compound	case	method	result
[Pt(NH3)3(H2O)]²⁺(aq)	singlet, square-planar structure	ωB97M-V/SMD//B3LYP-D4 with no outer waters	intrinsic atomic orbital charge on Pt 0.81 e; mean intrinsic atomic orbital charge per ammonia ligand 0.33 e; intrinsic atomic orbital charge on the water ligand 0.22 e; intrinsic atomic orbital charge on the most positive H 0.452 e
[PtCl(OH)3(H2O)2](aq)	oct., spin mult. 1	ωB97M-V/SMD//B3LYP-D4 with no outer waters	intrinsic atomic orbital charge on Pt 1.64 e; intrinsic atomic orbital charge on the Cl ligand -0.58 e; mean intrinsic atomic orbital charge per hydroxide ligand -0.49 e; mean intrinsic atomic orbital charge per water ligand 0.20 e; intrinsic atomic orbital charge on the most positive H 0.450 e